With DFT-PBEsol, we obtain for Cs1 In3 K1 in I4/mmm (remark: doubtful: the cell and its end members may not have kept one structure) a ΔE_mix vs. I4/mmm Cs2In3 and I4/mmm K2In3 of 12.27 meV atom⁻¹.